Computed values

Q: What does PBEsol give for the (0001) facet of rhombohedral Co2Se3 in R-3c, No. 167 (10.3 Å film)?
A: The surface energy σ is 1.03 J m⁻².

Task: estimate the HISS result for the (10-10) facet of rhombohedral Pt2NiAl4 in R-3m, No. 166 (6.0 Å film) (remark: doubtful: it includes the strain energy of another functional's geometry).
Answer: surface energy σ 1.83 J m⁻²

Task: estimate the HSE06 result for the (100) facet of monoclinic Nb3Rh7 in C2/m, No. 12 (20.6 Å film) (remark: doubtful: it includes the strain energy of another functional's geometry).
Answer: surface energy σ 2.51 J m⁻²

Task: estimate the r²SCAN result for the (010) facet of monoclinic Ni7Al3 in C2/m, No. 12 (5.4 Å film).
Answer: surface energy σ 2.30 J m⁻²